Calculated properties

Q: What does PBEsol give for Al2In2NPAs2 (Amm2)?
A: The energy of mixing from Al4NPAs2 and In4NPAs2 in the Amm2 structure is -16.53 meV/atom.